| compound | symmetry | case | theory | result |
|---|---|---|---|---|
| Rh5PtAl6 | Cmmm | neutral Rh vacancy (site 3 of 3), 36-atom cell | vdW-DF | electronic density of states near the Fermi level (within about 0.4 eV) 0.319 states/eV per atom |
| tetragonal Au4 Ge3 Sr2 Zn1 | P-4m2 | neutral native Ge interstitial, cell size N_atoms = 30 | HSE06 hybrid DFT | electronic density of states near the Fermi level (within about 0.4 eV) 0.303 states/eV per atom |
| tetragonal Ni5 Pd4 | I4/mmm | - | PET-OMat-S (machine-learned potential) | lowest optical phonon frequency at Γ (imaginary shown as negative) 102.4 cm^-1 |
| trigonal Ba6 Ga1 Sb2 | P31m | - | OFR2 | electronic density of states near the Fermi level (within about 0.4 eV) 1.015 states/eV per atom |